formula	space group	theory	shear modulus [GPa]	Young's modulus [GPa]
Cr2Te4O11	P21	r²SCAN	35	87
rhombohedral Pd₃Pb₃Bi₄	#148	r²SCAN+rVV10	12	34
WMo2O6	P42/mnm	r²SCAN+U	79	210
monoclinic K₂YBiTe₄	#10	r²SCAN+rVV10	19	47
Al15CrN16	P3m1	r²SCAN	108	276
rhombohedral ZrSnO₃	#148	r²SCAN+rVV10	24	60
cubic ZrTaC₂	#227	r²SCAN	209	503
tetragonal Gd₂NH₃	#122	r²SCAN	53	130